{"formula": "amorphous Al2O3 with 7.2×10¹⁴ OH/cm²", "case": "WCl5 adsorbed on a full inhibitor layer of (dimethylamino)trimethylsilane (bound by SiMe3(NMe2) + H* → SiC3H9* + C2H7N; 2.7 per nm²), less one molecule per cell,, supercell area of 1.11 nm²", "xc": "transition-state theory on r2SCAN+rVV10", "remark": "not checked against measurements; one patch of a glass that a learned potential made; the slab has a lower form; with estimated vibrations", "Arrhenius activation energy of molecular desorption (400 °C) [eV]": 1.42, "log10 of the prefactor of molecular desorption in s⁻¹ (400 °C)": 18.1, "log10 of the rate constant of molecular desorption in s⁻¹ (250 °C)": 4.4, "log10 of the rate constant of molecular desorption in s⁻¹ (400 °C)": 7.4, "log10 of the rate constant of molecular desorption in s⁻¹ (550 °C)": 9.4}
{"formula": "amorphous SiO2 with 4.1×10¹⁴ OH/cm²", "case": "MoO2Cl2 adsorbed on a full inhibitor layer of HCOOH (bound by HCOOH + OH* → CHO2* + H2O; 4.1 per nm²), supercell area of 1.45 nm²", "xc": "transition-state theory on HSE06-D3(BJ)//r2SCAN+rVV10", "remark": "not checked against measurements; one patch of a glass that a learned potential made; the slab has a lower form; with estimated vibrations", "Arrhenius activation energy of molecular desorption (400 °C) [eV]": 0.85, "log10 of the rate constant of molecular desorption in s⁻¹ (250 °C)": 8.2, "log10 of the rate constant of molecular desorption in s⁻¹ (400 °C)": 10.1, "log10 of the rate constant of molecular desorption in s⁻¹ (550 °C)": 11.2}
{"formula": "a-Si3N4 with an areal density of 4.3 per nm² for NH2 and 4.3 per nm² for NH", "case": "AlCl3 adsorbed, supercell area of 1.16 nm²", "xc": "transition-state theory on optB88-vdW//r2SCAN+rVV10", "remark": "not checked against measurements; one patch of a glass that a learned potential made; the slab has a lower form", "Arrhenius activation energy of molecular desorption (250 °C) [eV]": 2.38, "log10 of the rate constant of molecular desorption in s⁻¹ (150 °C)": -11.3, "log10 of the rate constant of molecular desorption in s⁻¹ (250 °C)": -5.9, "log10 of the rate constant of molecular desorption in s⁻¹ (350 °C)": -2.2, "log10 of the rate constant of molecular desorption in s⁻¹ (450 °C)": 0.4}
{"formula": "bare (110) face of tungsten", "case": "H2O adsorbed on a full inhibitor layer of 2,2,6,6-tetramethyl-3,5-heptanedione (enol) (bound by Hthd → C11H19O2* + ½ H2; 1.3 per nm²), supercell area of 1.48 nm²", "xc": "transition-state theory on rev-vdW-DF2//r2SCAN+rVV10", "remark": "r2SCAN+rVV10 missed its lab check on layers' densities and losses", "Arrhenius activation energy of molecular desorption (250 °C) [eV]": 0.45, "log10 of the rate constant of molecular desorption in s⁻¹ (150 °C)": 10.2, "log10 of the rate constant of molecular desorption in s⁻¹ (250 °C)": 11.3, "log10 of the rate constant of molecular desorption in s⁻¹ (350 °C)": 12.0, "log10 of the rate constant of molecular desorption in s⁻¹ (450 °C)": 12.4}
{"formula": "bare (110) face of molybdenum", "case": "MoCl5 adsorbed on a full inhibitor layer of imidazole (bound by imidazole → C3H3N2* + ½ H2; 5.9 per nm²), supercell area of 1.54 nm²", "xc": "transition-state theory on r2SCAN+rVV10", "remark": "not checked against measurements; each molecule is taken to wait as the bound ion; the adsorbed precursor is ionized, so this holds only at about one per cell; with estimated vibrations", "Arrhenius activation energy of molecular desorption (400 °C) [eV]": 3.84, "log10 of the prefactor of molecular desorption in s⁻¹ (400 °C)": 16.8, "log10 of the rate constant of molecular desorption in s⁻¹ (250 °C)": -20.2, "log10 of the rate constant of molecular desorption in s⁻¹ (400 °C)": -11.9, "log10 of the rate constant of molecular desorption in s⁻¹ (550 °C)": -6.7}
{"formula": "amorphous HfO2 with 6.7×10¹⁴ OH/cm²", "case": "bis(cyclopentadienyl)dimethylhafnium adsorbed on a full inhibitor layer of butanethiol (bound by BuSH + OH* → C4H9S* + H2O; 3.3 per nm²), supercell area of 1.19 nm²", "xc": "transition-state theory on optB88-vdW//r2SCAN+rVV10", "remark": "not checked against measurements; one patch of a glass that a learned potential made; with estimated vibrations", "Arrhenius activation energy of molecular desorption (250 °C) [eV]": 0.81, "log10 of the rate constant of molecular desorption in s⁻¹ (150 °C)": 8.1, "log10 of the rate constant of molecular desorption in s⁻¹ (250 °C)": 9.9, "log10 of the rate constant of molecular desorption in s⁻¹ (350 °C)": 11.2}
{"formula": "bare (0001) face of ruthenium", "case": "H2O adsorbed on a full inhibitor layer of butylphosphonic acid (bound by BuPO3H2 → PC4H10O3* + ½ H2; 5.7 per nm²), supercell area of 1.57 nm²", "xc": "transition-state theory on optB88-vdW//r2SCAN+rVV10", "remark": "r2SCAN+rVV10 missed its lab check on layers' densities and losses; includes a rearrangement of the surface", "Arrhenius activation energy of molecular desorption (250 °C) [eV]": 0.50, "log10 of the rate constant of molecular desorption in s⁻¹ (150 °C)": 11.7, "log10 of the rate constant of molecular desorption in s⁻¹ (250 °C)": 12.9}
{"formula": "bare Cu(111)", "case": "bis(ethylcyclopentadienyl)ruthenium adsorbed on a full inhibitor layer of diethyl sulfide (bound by Et2S → C4H9S* + ½ H2; 2.7 per nm²), less one molecule per cell,, 1.48 nm² cell", "xc": "transition-state theory on r2SCAN+rVV10", "remark": "not checked against measurements; with estimated vibrations", "Arrhenius activation energy of molecular desorption (250 °C) [eV]": 0.95, "log10 of the prefactor of molecular desorption in s⁻¹ (250 °C)": 18.2, "log10 of the rate constant of molecular desorption in s⁻¹ (150 °C)": 6.9, "log10 of the rate constant of molecular desorption in s⁻¹ (250 °C)": 9.1, "log10 of the rate constant of molecular desorption in s⁻¹ (350 °C)": 10.6}